Computed values

We ran r²SCAN on the recoil ejection of Ta from the surface of bare cubic TaN(100) (Ta recoil perpendicular to and away from the surface, site 0.35 Å below the outermost atom, 5 Ta–N surface bonds, cell area 0.77 nm², 0 K) and found that its mean Ta-N bond length between it and the substrate before the kick is 2.20 angstrom, its Bader charge on the kicked Ta atom before the kick is 1.84 e and its pre-recoil average Bader net charge of the nitrogen atoms bonded to it is -1.74 e.